DFT results

Crystal, Case, Theory, Remark, Ground-state intrinsic atomic orbital charge q_IAO of N [e]
Si3N4/Al0.25Ga0.75N (polar faces), N atom (bonded to 3 Si at 1.76 to 1.82 Å; 3.3 Å from the defect's centre; 1.5 Å into the amorphous Si3N4 from the interface at the N face (000-1) of Al0.25Ga0.75N) at an N vacancy (charge +1; 1.4 Å into the amorphous Si3N4 from the interface at the N face (000-1) of Al0.25Ga0.75N) in a stack, HSE, one small model of the interface; atoms move off their sites, -1.07